First-principles data

We ran WC on ZrAs (zirconium monoarsenide) (P6₃mc, no. 186) (remark: doubtful: it includes the strain energy of another functional's geometry) and found that its total energy with respect to the P63/mmc structure is 872.2 meV atom⁻¹.